Al6La2Pd5Pt3 in Pm by AM05 (remark: doubtful: it includes the strain energy of another functional's geometry) => mixing energy relative to LaPt4Al3 and LaPd4Al3 in the R-3m structure 24.50 meV atom⁻¹